Simulation summary

crystal & symmetry & case & theory & remark & result \\
\hline
HfTiGa4Al6 & I-42m & - & PET-OMAD-S (machine-learned potential) & - & E$_f$ -0.25 eV/atom \\
hexagonal chromium disilicide & - & point defect $\mathrm{Mg_{Si}}$, on 1 of 18 sublattice sites & r²SCAN & - & net spin magnetisation per cell 2 Bohr magnetons; largest local magnetic moment (spin contribution) 0.398 Bohr magnetons \\
lithium tin bismuth selenide (LiSn$_2$BiSe$_4$) & P2/m & point defect $\mathrm{Hf_{Bi}}$, on 1 of 4 sublattice sites & HSE06 & - & calculated occupied-unoccupied gap 0.000 eV \\
Sr-Mg-Au-Al compound SrMg$_2$Au$_4$Al & R$\bar{3}$m & (10$\bar{1}$0) face, 5.2 Å slab & r²SCAN & - & electron work function 3.59 eV \\
strontium hafnium titanium oxide (Sr$_2$HfTiO$_6$) & C2/m & point defect $\mathrm{F_{i}}^{0}$, cell size N$_{atoms}$ = 30 & r²SCAN & - & net spin magnetisation per cell 1 Bohr magnetons; largest local magnetic moment (spin contribution) 0.451 Bohr magnetons \\
WC-type vanadium mononitride & - & - & PBEsol+DMFT & - & largest screened d-shell local moment in the paramagnetic phase 0.037 Bohr magnetons; max. d-shell μ$_{inst}$ 1.666 Bohr magnetons; m*/m$_{band}$ 1.229 \\
Fe5Ni6Ge & Immm & (001) surface, 5.2 Å film & HSE06 & doubtful & electron work function 4.36 eV \\
strontium hafnium tin oxide (Sr$_2$HfSnO$_6$) & P2$_1$/c & point defect $\mathrm{Zr_{Hf}}$, on 1 of 4 sublattice sites & r²SCAN & doubtful & energy of substitution 0.25 eV \\
Ti-Ir-Sn compound Ti$_2$Ir$_3$Sn$_2$ & R3m & (11$\bar{2}$0) face, 4.4 Å slab & r²SCAN & - & specific surface energy 1.49 J m-2 \\
Hf$_2$Nb$_2$CN$_3$ & P4/mmm & point defect $\mathrm{Hf_{Nb}}^{0}$, relative to the pure elements, supercell of 32 atoms & r²SCAN & - & ΔE$_f$ -1.52 eV \\
yttrium copper manganese germanide (YCuMnGe$_2$) & I$\bar{4}$m2 & point defect $\mathrm{V_{Mn}}^{0}$, relative to the pure elements, supercell of 25 atoms & PBEsol & - & ΔE$_f$ 0.37 eV \\
PtAuAl4 & P4/mmm & Pb substituting for Al, 1 in 16 & SCAN & - & DOS near E$_F$ (about ±0.4 eV) 0.345 states/eV per atom \\
lanthanum chromium aluminum sulfide (La$_3$CrAlS$_7$) & P6$_3$ & point defect $\mathrm{O_{i}}^{0}$, relative to the pure elements, supercell of 24 atoms & r²SCAN & doubtful: the cells may differ in a second way, such as a distortion that only some of them made, so their differences needn't come from the stated change & ΔE$_f$ -0.93 eV \\
FeNi14Si & P4/mmm & neutral Si-on-Ni antisite (site 3 of 5), 32-atom cell & r²SCAN & - & average displacement of first-nearest-neighbor atoms away from the defect site -0.001 Å; maximum change in position of a host atom 0.009 Å \\
Pd-Hg compound PdHg & P2$_1$3 & (001) face, 5.2 Å slab & HSE06 & - & calculated band-gap energy 0.00 eV \\
strontium zinc bismuth hydride (SrZnBiH) & P3m1 & (11$\bar{2}$0) face, 9.0 Å slab & r²SCAN & - & specific surface energy 0.56 J m-2 \\